DFT results

Within r2SCAN+D3(BJ), SbAs3 (space group Fdd2) is found to have a density of 6.105 g/cm³, a mean distance to the nearest neighbour of 2.524 Å, a lattice constant a of 7.673 Å, a lattice constant b of 11.29 Å, a lattice constant c of 8.705 Å and a mean distance from Sb to its 6 nearest neighbours of 2.912 Å.